Ga2SeS2 [No. 8] / Hartree-Fock / ΔE_mix vs. Cm Ga2S3 and Cm Ga2Se3 5.239 meV/atom